DFT results

Within HISS, a N-for-O substitution in baddeleyite-type hafnium oxide (on the O site with 3 Hf neighbours at a mean 2.08 Å, net spin 1 μB at charge +2 and 0 μB at charge +1, in a metastable form at charge +1) (remark: it has rearranged away from the named sites; one charge is never the lowest (negative U); such values missed their lab check) is found to have a relaxation energy (charge +2, from the geometry of charge +1) of 1.78 eV, a Huang Rhys factor (charge +2, from the geometry of charge +1) of 66, an effective phonon energy (charge +2, along the +2/+1 configuration coordinate) of 24 meV, a relaxation energy (charge +1, from the geometry of charge +2) of 1.37 eV, a Huang Rhys factor (charge +1, from the geometry of charge +2) of 49 and an effective phonon energy (charge +1, along the +2/+1 configuration coordinate) of 24 meV.
Within r2SCAN, Se on O's site in alpha-quartz SiO2 (P3221) (net spin 1 μB at charge -1 and 0 μB at charge -2, in a metastable form at charge -1) (remark: one charge is never the lowest (negative U); such values missed their lab check) is found to have a relaxation energy (charge -1, from the geometry of charge -2) of 0.88 eV, a Huang Rhys factor (charge -1, from the geometry of charge -2) of 34, an effective phonon energy (charge -1, along the -1/-2 configuration coordinate) of 17 meV, a relaxation energy (charge -2, from the geometry of charge -1) of 1.02 eV, a Huang Rhys factor (charge -2, from the geometry of charge -1) of 37 and an effective phonon energy (charge -2, along the -1/-2 configuration coordinate) of 20 meV.
Within r2SCAN, a Fe interstitial defect in beta-silicon nitride (P63/m) (net spin 2 μB at charge 0 and 3 μB at charge -1, in a metastable form at charge -1) (remark: from an extrapolated curve; such values missed their lab check) is found to have a relaxation energy (charge -1, from the geometry of charge 0) of 1.14 eV and a Huang Rhys factor (charge -1, from the geometry of charge 0) of 27.